With DFT (r2SCAN), we obtain for cleavage on the (0001) plane of hexagonal SnAu [P6$_{3}$/mmc, No. 194] (isostructural with NiAs, split between atomic planes initially 1.40 Å apart, exposing Sn on one face and Au on the opposite face) (remark: not checked against measurements) an unrelaxed cleavage energy (total for both faces) of 1.993 J/m^2, a maximum traction under rigid separation of 11.8 GPa, an opening δ at σ$_{max}$ of 0.6 Å and a rigid W$_{sep}$ per broken bond of 0.51 eV.